crystal; system; functional; remark; result
amorphous SiO2 surface with an OH density of 4.1 nm⁻²; "reaction O-[C4H12NSi]* + Hf(NEtMe)4 → O-Hf(NEtMe)3* + [C4H12NSi]NEtMe (Hf(NEtMe)4 = tetrakis(ethylmethylamido)hafnium) at a full inhibitor layer of bis(dimethylamino)dimethylsilane (bound by SiMe2(NMe2)2 + H* → SiC4H12N* + C2H7N; 2.1 per nm²), 1.45 nm² cell"; HSE06-D3(BJ)//r2SCAN+rVV10; "not checked against measurements; one patch of a glass that a learned potential made; the separated products may be too high; the slab has a lower form"; reaction energy between isolated reactants and isolated products -0.23 eV
CH2NCH2* → CH2NCH* + H* on Al/Co-terminated CoAl(110); -; RPBE//rev-vdW-DF2; not checked against measurements; surface reaction energy ΔE, each adsorbate in its own cell -0.14 eV
the reaction CH3N(CH3)CHC(CH2)O* + O* → CH3N(CH2)CHC(CH2)O* + OH* on Cu(111); -; RPBE//rev-vdW-DF2; not checked against measurements; surface reaction energy ΔE, each adsorbate in its own cell 0.11 eV
(0001)-oriented α-Al2O3 with a hydroxylated surface, 15.3 bridge-bonded OH per nm²; "reaction O-SiMe3* + H2O → O-H* + SiMe3(OH) (inhibitor's displacement; following O-H* + SiMe3(NMe2) → O-SiMe3* + HNMe2; the grafted Si is bonded to one O of the surface), 1.37 nm² cell"; rev-vdW-DF2//r2SCAN+rVV10; "not checked against measurements; other bonds change too"; "energy of the separated products relative to the separated reactants 0.08 eV; ΔE_rxn from the separated reactants to the adsorbed products, prior to desorption -0.73 eV; E_des of the gaseous product 0.81 eV"